We ran r2SCAN on Li5Mo3O8 (R3m) and found that its magnetic moment per atom is 0.06 μB/atom. We ran HSE06 on rubidium indium selenide (RbInSe2) (I-4m2) and found that its calculated direct gap Eg^dir is 2.04 eV.